First-principles data

KNd(SO4)2 in C2/m | r2SCAN (remark: 4f moments left out) | net moment 0.00 μB/atom
orthorhombic Ti3C2N in Immm | r2SCAN | net moment 0.00 μB/atom
trigonal Li2ZrN2 in P-3m1 | LDA | net moment 0.00 μB/atom
monoclinic CrV2O5 in Cc | r2SCAN+U | net moment 0.75 μB/atom
monoclinic ReGa31Sb24As8 in Cm | r2SCAN+rVV10 | net moment 0.00 μB/atom
triclinic Ba3La8SbF32 in P1 | PBE0 (remark: the magnetic order is undecided) | net moment 0.02 μB/atom
Dy2Ni2Tl in Cmmm | r2SCAN (remark: 4f moments left out) | net moment 0.00 μB/atom
orthorhombic PdZnIn in Pnma | r2SCAN+rVV10 | net moment 0.00 μB/atom
monoclinic Nb7VSi8O32 in Cm | r2SCAN (remark: the magnetic order is undecided) | net moment 0.00 μB/atom
orthorhombic Ho4OsGe in Pnma | r2SCAN+rVV10 (remark: 4f moments left out) | net moment 0.00 μB/atom
monoclinic TiVMoTe4 in Cm | r2SCAN | net moment 0.00 μB/atom
half-Heusler ScNiBi in F-43m | r2SCAN+rVV10 | net moment 0.00 μB/atom
tetragonal Ag2ZnSiTe4 in I-4 | HSE06+D3 | net moment 0.00 μB/atom
SnSb2Te4 in R-3m | vdW-DF-cx | net moment 0.00 μB/atom
rhombohedral Ba3W2O9 in R-3c | HSE06 | net moment 0.00 μB/atom
orthorhombic ZnInAlO4 in Cmcm | r2SCAN | net moment 0.00 μB/atom